{"compound": "MoZrO5", "space_group": "C2/c", "system": "(100) face", "method": "r2SCAN meta-GGA", "surface energy [J/m²]": 0.5}
{"compound": "GaZnLuO4", "space_group": "R3m", "method": "r2SCAN meta-GGA", "shear modulus [GPa]": 66, "Young's modulus [GPa]": 176}
{"compound": "Cd2MgSe2S", "space_group": "Cmc21", "method": "ensemble Monte Carlo (on r2SCAN's valleys corrected by HSE06)", "mean velocity of electrons over their first 50 nm at 100 kV/cm [10⁷ cm/s]": 2.33, "drift velocity of electrons at 100 kV/cm [10⁷ cm/s]": 1.33}
{"compound": "magnesium dithiocyanate", "space_group": "C2/m", "method": "r2SCAN meta-GGA", "net moment [μB per atom]": 0.0}
{"compound": "chalcopyrite silver gallium diselenide", "method": "HSE06 hybrid DFT", "computed least direct gap [eV]": 1.40, "experiment": "band gap 1.8 eV (chalcopyrite, 298 K, direct)"}
{"compound": "As3Te2S", "space_group": "P-3m1", "method": "HSE06 with spin-orbit coupling", "band gap by HSE06 with spin-orbit coupling [eV]": 0.13, "inversion energy by HSE06 (negative if inverted) [eV]": -0.18}
{"compound": "Ta3O8", "space_group": "Pmma", "method": "r2SCANh", "remark": "the magnetic order is undecided", "largest atomic moment [μB]": 0.22, "magnetisation [T]": 0.08, "lead of parallel spins over the best other order [meV per magnetic atom]": 2}
{"compound": "tin monotelluride", "space_group": "Pnma", "method": "G0W0 from r2SCAN, with spin-orbit coupling where it matters, averaged at 300 K, over all directions", "mean electron mass by G0W0 [mₑ]": 0.188}
{"compound": "SnHgK2Te4", "space_group": "I-42m", "method": "HSE06 hybrid DFT", "computed band gap [eV]": 1.2}
{"compound": "CoAs2O6", "space_group": "P-31m", "method": "Boltzmann equation in r2SCAN+U", "remark": "without scattering by spins", "ratio of the best direction's lattice thermal conductivity to the worst's at 300 K by the Boltzmann equation in r2SCAN+U": 1.92, "lattice thermal conductivity in r2SCAN+U at 300 K in the worst direction [W/(m K)]": 12.42, "mean lattice thermal conductivity at 300 K by the Boltzmann equation in r2SCAN+U [W/(m K)]": 20.03}
{"compound": "In3CuSe5", "space_group": "P1", "method": "r2SCAN with independent particles and HSE06's gap", "spread of the onset of absorption between polarisations [eV]": 0.24, "electronic permittivity by independent particles": 7.71, "limiting solar efficiency of a film 500 nm thick [%]": 30.5, "absorption coefficient at 589 nm [per μm]": 6.06}
{"compound": "Ba2OTe", "space_group": "P4/nmm", "method": "r2SCAN+rVV10", "binding energy of the lowest exciton with the ions' screening [eV]": 0.0487, "radius of the lowest exciton with the ions' screening [Å]": 12.6, "share by which the ions weaken the binding of the lowest exciton, be it direct or indirect [%]": 64, "phonon energy under which nine tenths of the ions' screening lies [meV]": 51}
{"compound": "tristrontium aluminate", "space_group": "C2/c", "system": "temperature: 900, bands: hse06, carriers: electrons, doping: 19", "method": "AMSET without the carriers' screening of phonons (r2SCAN's bands fitted to HSE06's, with spin-orbit coupling)", "mobility of electrons at 900 K by AMSET [cm²/(V s)]": 6, "mobility of electrons at 900 K by AMSET along the second-best axis [cm²/(V s)]": 6, "share of polar phonons in the pure crystal's scattering of electrons at 900 K [%]": 99, "rate at which polar phonons scatter electrons in the pure crystal at 900 K [per ps]": 702.4, "mobility with 10¹⁹ electrons per cm³ at 900 K by AMSET [cm²/(V s)]": 5, "conductivity with 10¹⁹ electrons per cm³ at 900 K by AMSET [S/cm]": 9}
{"compound": "InSbTe3", "space_group": "R3m", "method": "HSE06 hybrid DFT", "computed band gap [eV]": 0.3}
{"compound": "GeW2O8", "space_group": "P2/c", "method": "HSE06 hybrid DFT", "computed band gap [eV]": 4.2}
{"compound": "MgSbF5", "space_group": "P21/c", "method": "r2SCAN meta-GGA", "energy of formation [eV per atom]": -3.0}
{"compound": "Ca2HfO4", "space_group": "Pbam", "method": "DD-r2SCANH with spin-orbit coupling", "excess of the least direct gap over the band gap by DD-r2SCANH [eV]": 0.00}
{"compound": "Ca5Si2N6", "space_group": "C2/c", "method": "TASK", "computed excess of the least direct gap over the band gap in TASK [eV]": 0.00}
{"compound": "Zr3O", "space_group": "R-3c", "system": "(11-26) face", "method": "r2SCAN meta-GGA", "work function [eV]": 3.2}
{"compound": "LaBO3", "space_group": "Pnma", "method": "G0W0 from r2SCAN (with r2SCAN's spin-orbit coupling added)", "computed excess of the least direct gap over the band gap by G0W0 with spin-orbit coupling [eV]": 0.03}
{"compound": "SnCdLi2S4", "space_group": "Pmn21", "method": "r2SCAN+rVV10", "Debye mean of the sound speeds [km/s]": 2.40, "highest sound speed in any direction [km/s]": 4.75, "lowest sound speed in any direction [km/s]": 1.95, "acoustic impedance of a polycrystal [MRayl]": 14.7, "least lattice thermal conductivity at 300 K by Cahill's model [W/(m K)]": 0.57}
{"compound": "Rb2N2Cl", "space_group": "C2/m", "method": "r2SCAN, with a whole hole", "cross-section at the first peak of the N K edge with a whole hole [Mb]": 4.207, "first peak of the N K edge with a whole hole [eV]": 399.1, "first inflection of the N K edge with a whole hole [eV]": 398.6, "tallest peak of the N K edge with a whole hole [eV]": 399.1}
{"compound": "Cr3Mo", "space_group": "Cmcm", "system": "(221) face", "method": "r2SCAN meta-GGA", "surface energy [J/m²]": 2.7}
{"compound": "Sc2ZnSe4 spinel", "method": "r2SCAN meta-GGA", "Debye mean of the sound speeds [km/s]": 2.80, "highest sound speed in any direction [km/s]": 5.00, "lowest sound speed in any direction [km/s]": 2.16, "acoustic impedance of a polycrystal [MRayl]": 22.6, "least lattice thermal conductivity at 300 K by Cahill's model [W/(m K)]": 0.62}